First-principles data

| compound | system | functional | remark | result |
|---|---|---|---|---|
| gaseous IrCl(PF3) | name: chloro(trifluorophosphine)iridium | G0W0@ωB97X-D3(BJ)//ωB97X-D3(BJ) | not checked against measurements | ionization energy of occupied level 19, counted from the highest, degenerate levels grouped 40.5 eV |
| gaseous TaCl4(NC4H8) | name: tetrachloro(pyrrolidino)tantalum | G0W0@ωB97X-D3(BJ)//ωB97X-D3(BJ) | not checked against measurements | ionization energy of occupied level 19, counted from the highest, degenerate levels grouped 17.4 eV; ionization energy of occupied level 20, counted from the highest, degenerate levels grouped 19.9 eV; ionization energy of occupied level 21, counted from the highest, degenerate levels grouped 20.3 eV; ionization energy of occupied level 22, counted from the highest, degenerate levels grouped 24.2 eV; ionization energy of occupied level 23, counted from the highest, degenerate levels grouped 24.2 eV; ionization energy of occupied level 24, counted from the highest, degenerate levels grouped 24.8 eV |